DFT results

SrNiSn in C2/m / r²SCAN (remark: doubtful) / theoretical density: 5.830 g/cm³ / average distance from each atom to its closest neighbor: 2.642 Å / a-axis lattice constant: 12.30 Å / conventional unit cell angle β: 101.3 degrees
ZnHfO3 in R3c / SevenNet-0+D3(BJ) (machine-learned potential) / compression modulus: 187 GPa
Pb2SeS in P4/nmm, superlattice with a 2 + 2 repeat / r²SCAN / atomic volume: 28.1 Å³ per atom
TaNbPt2Se6Te2 in P3m1, superlattice with a 1 + 1 repeat / HSE06+D3(BJ) / calculated bandgap energy: 0.00 eV
Ta2CSeTe, sheet / r²SCAN+D3(BJ) / mean density of states in a window of roughly ±0.2 eV centred on EF: 0.187 states/eV per atom
Ba3STeSe in P2/c, superlattice with a 2 + 2 repeat / HSE / atomic volume: 37.5 Å³ per atom
Nd2CdHg in P4/mmm, superlattice with a 1 + 1 repeat / HISS / calculated bandgap energy: 0.00 eV
Zr2Ta2SeSTe6 in P3m1, superlattice with a 1 + 1 repeat / r²SCAN+D3(BJ) / atomic volume: 27.2 Å³ per atom